According to WC, K2NaH2F in Cm (remark: doubtful: it includes the strain energy of another functional's geometry) has an energy of mixing from K3H2F and Na3H2F in the P-3m1 structure of 29.77 meV/atom.